[DFT (LDA)] wolframite-type InO₄Ta(001), 7.8 Å film (remark: doubtful: it includes the strain energy of another functional's geometry): surface energy γ = 1.69 J/m^2
[DFT-PBEsol] Co₂Fe₂NiPt(101̄0) (P3̄m1, No. 164), 14.0 Å film: surface energy γ = 2.47 J/m^2